Simulation summary

Formula; Space group; Case; Method; Remark; Conduction-band effective mass [m_e]
PdAg2Br4; P4/mmm; -; PBE; -; 0.65
AlIn2Sc3N6; C2/m; +3% biaxial strain in the (001) plane, other dimensions held; PBE; doubtful; 0.61
NbTaLi2O6; C2/c; -; PBE; doubtful; 3.07
Zn2SSe; P-4m2; -1.5% biaxial strain in the (110) plane; PBE; -; 0.13
NaH6SO6F; R3; -; PBE; -; 0.68
Ba3Bi2O6; I4/mmm; -; PBEsol; -; 0.61
ordered W0.5Mo0.5S2; P-6m2; -; PBE; -; 0.56
ordered Cd0.25Zn0.75O; Amm2; +1% biaxial strain in the (001) plane, other dimensions held; PBE; doubtful: the gap is so narrow that the bands may be inverted; 0.06
MgZnCl4; P2/m; -; PBEsol+D3; -; 0.40
SnSrSe2; Fd-3m; -; PBE; -; 0.26
ordered AlP0.5As0.5; P3m1; -; LDA; doubtful; 0.31
CuTaS3; Pnma; -; GLLB-SC; -; 0.92
lanthanum scandate; C2/m; -; PBE; doubtful; 2.89
ordered GaP0.2As0.8; R3m; +1% biaxial strain in the (0001) plane; r2SCAN; -; 0.07
MoW2O9; Cmmm; +2% biaxial strain in the (001) plane; PBE; doubtful: the gap is so narrow that the bands may be inverted; 0.24
Ca2BiH; P-6m2; at 6 GPa; LAK; -; 1.08